| compound | system | method | remark | result |
|---|---|---|---|---|
| reaction Rh(MeCp)(chd)* → Rh(cyclo[C(CH2)CHCHCHCH])(chd)* + H* on Rh(111) precovered with 1.3 (MeCp) per nm² | 1.57 nm² cell, chd: 1,3-cyclohexadiene | rev-vdW-DF2 | this method missed its lab check on clean surfaces' barriers | activation barrier from the adsorbed reactant 0.40 eV; energy of the transition state less that on the clean surface, both relative to the gas 0.41 eV |
| C2H5* → C2H4* + H* on Al/Cu-terminated η2-CuAl(001) (axes b < c < a) | - | rev-vdW-DF2 | not checked against measurements | reaction energy (each species adsorbed separately) 0.14 eV |
| product complex of the gas-phase abstraction Ti(N(CH3)2)3Cp + OH → Ti(CH3NCH2)(N(CH3)2)2Cp + H2O | doublet state | PW6B95-D3(BJ)//ωB97X-D3(BJ) | not checked against measurements | enthalpy at 298 K relative to the separated reactants -190.9 kJ/mol |
| amorphous InZnO_x (In/Zn = 5/1) | O atom (bonded to 4 In; 2.61 Å from the defect) at interstitial H (charge +1; as a hydroxyl; nearest metals Zn at 2.4 Å, In at 2.6 Å, In at 2.7 Å, In at 3.0 Å and In at 3.1 Å) | r2SCAN meta-GGA | not checked against measurements; a learned potential made the glass; without the cell's charged background, about 0.2 eV higher per unit of positive charge; with the core hole its sign may differ | initial-state O 1s binding-energy shift (relative to its element's mean in the defect-free film) -0.16 eV; initial-state O 1s binding-energy shift (relative to the same atom without the defect) 0.04 eV |